DFT results

* NH4In4Br5 (P-4, #81): DD-RSH-CAM with spin-orbit coupling calculated band gap 2.54 eV
* Sc5GeS4 (I4/m, #87): anisotropic Eliashberg theory in r2SCAN superconducting temperature by anisotropic Eliashberg theory in r2SCAN, with any correction for spin-orbit coupling 0.5 K
* NaLi11P4 (R-3m, #166): r2SCAN+rVV10 energy of formation -0.73 eV/atom
* ErCu3FeTi3O12 (R-3, #148), element: Er: harmonic phonons (r2SCAN+U, with PBEsol+U's Born charges) root-mean-square displacement of Er along one axis at 0 K by r2SCAN+U 0.0418 Å, root-mean-square displacement of Er along one axis at 298 K by r2SCAN+U 0.120 Å
* TcAlGe (P4/nmm): HSE06 calculated band gap 1.09 eV
* Sn3Si2O(PO4)6 (R-3, #148): r2SCAN density 3.19 g/cm³, energy above competing phases -5 meV/atom, cohesive energy 5.44 eV/atom
* SrCu4Zn2 (P21/c, #14): r2SCAN shear modulus 29 GPa, Young's modulus 77 GPa
* CoRhP (F-43m, #216): r2SCAN calculated band gap 0.00 eV
* YbMn4Be10As10 (C2/m, #12): r2SCAN volume 15.9 Å³/atom
* MgHf3B8 (P6/mmm, #191), spin-orbit: if heavy: the bands' velocities (r2SCAN, with PBEsol's spin-orbit correction) plasma energy in r2SCAN, with any correction for spin-orbit coupling 4.01 eV
* CaBe2P2O8 (P-3, #147), temperature: 300: Boltzmann equation in PET-MAD, on a structure that the potential relaxed and DFT didn't share of the lattice thermal conductivity that is tunnelling between modes at 300 K by the Boltzmann equation in a learned potential 2.56 %, share of the heat-carrying phonons' scattering that is by four-phonon collisions at 300 K by the Boltzmann equation in a learned potential 5.0 %, free path beyond which half of the heat is carried at 300 K by the Boltzmann equation in a learned potential 25.7 nm, lattice thermal conductivity along a at 300 K by the Boltzmann equation in a learned potential 11.59 W/(m K), lattice thermal conductivity along b at 300 K by the Boltzmann equation in a learned potential 11.59 W/(m K), lattice thermal conductivity along c at 300 K by the Boltzmann equation in a learned potential 8.28 W/(m K)
* Ge17Si3Se36S4 (P222, #16): HSEsol calculated band gap 1.91 eV